Simulation summary

We ran r²SCAN on an O atom (bonded to 2 In, 1 Ga and 1 Zn; 2.76 Å from the defect) at interstitial H (charge -1; as H on metal; nearest metals In at 1.8 Å, Ga at 2.7 Å, Zn at 2.9 Å, Ga at 2.9 Å and In at 2.9 Å) in amorphous InGaZnO4 (cooled at 3 K/ps) (remark: not checked against measurements; a learned potential made the glass; usually not the lowest form at this charge; includes a lasting rearrangement of the glass; without the cell's charged background, about 0.2 eV higher per unit of positive charge; with the core hole its sign may differ) and found that its initial-state O 1s core-level shift (CLS) from the mean O binding energy in the defect-free film is 0.10 eV and its initial-state chemical shift of the O 1s XPS binding energy from the same atom's defect-free value is -0.12 eV.